At the r²SCAN level, the Ta(bcc)/Ru(hcp) interface in the (110)/(0001) orientation (the lowest in energy of 3 small samples, listed from the bottom up, matched at 9:11 surface cells, strained by up to 0.1%, each crystal's close-packed rows turned from the last one's by 5°, with about 25% of the atoms exchanged at random between the two interfacial planes) (remark: the mixing is imposed, and needn't be stable) shows a bottom Ta net Bader charge per unit interface area of 10.6 e/nm² and an electrons lost per unit area by the upper Ru (Bader analysis, negative if gained) of -10.6 e/nm².